Compound, Space group, Method, Remark, Result
EuH₂SiO₄, "I4̄2d, tetragonal", r2SCAN shifted to the HSE06 gap, -, refractive index at long wavelengths 1.71; electronic permittivity 2.92; refractive index at 589 nm 1.74; birefringence at long wavelengths 0.039; birefringence at 589 nm 0.044; Abbe number 34
ThCuAsO, "P4/nmm, tetragonal", r2SCAN meta-GGA, -, mean Bader charge (Th) 2.41 e; mean Bader charge (Cu) 0.14 e; mean Bader charge (As) -1.17 e; mean Bader charge (O) -1.38 e
Ba₃OS₂, "P3̄m1, trigonal", r2SCAN+rVV10 shifted to the HSE06 gap, -, refractive index at 589 nm (across c) 2.17; refractive index at 589 nm (along c) 2.20
LiBH₄, "Ama2, orthorhombic", r2SCAN meta-GGA, -, electron density of states mass 0.80 m_e; effective density of conduction states at 300 K 1.8e+19 per cm³; distance to the next conduction band 0.31 eV; hole mass 2.0 m_e; hole density of states mass 6.9 m_e; effective density of valence states at 300 K 4.5e+20 per cm³
BaCu₃In₃, "Pmmn, orthorhombic", r2SCAN meta-GGA, -, plasma frequency 4.01 eV; rms Fermi velocity 6.06 ×10⁵ m/s; resistivity times mean free path 20.0 ×10⁻¹⁶ Ω m²; lowest plasma frequency 3.03 eV; highest plasma frequency 4.94 eV; resistivity times mean free path along best axis 12.9 ×10⁻¹⁶ Ω m²
C₈H₁₄ClN₃O₄S, "P2₁, monoclinic", r2SCAN+rVV10, -, energy of formation -0.4 eV per atom
Sc₄Pd₃Zn₂, "C2/m, monoclinic", r2SCAN meta-GGA, "metallic, and in good metals electrons carry most of the heat", bulk over shear modulus 2.86; longitudinal sound speed 4.56 km/s; transverse sound speed 2.23 km/s; mean sound speed 2.50 km/s; Debye temperature 285 K; minimum lattice thermal conductivity 0.74 W/(m K)
Dy₂Rh₃Ge₅, "Ibam, orthorhombic", r2SCAN meta-GGA, -, volume 18 Å³ per atom